DFT results

SevenNet-0 (machine-learned potential) predicts that the (010) surface of diaspore (HAlO2) (4.3 Å thick) has a surface energy of 1.47 J/m2. Measurements on HAlO2 (boehmite, Cmcm) find a mean surface energy of 0.5 J/m² (surface enthalpy).

MACE-MPA-0 (machine-learned potential) predicts that the (11-20) surface of TiHfC2 (R-3m) (4.8 Å thick) has a surface energy of 3.29 J/m2.

MACE-MPA-0 (machine-learned potential) gives the (110) surface of CsCl-type OsHf (9.1 Å thick) a surface energy of 2.26 J/m2.

DFT-PBE gives the (100) surface of Ti2CSi (Pmn21) (8.9 Å thick) a surface energy of 1.94 J/m2.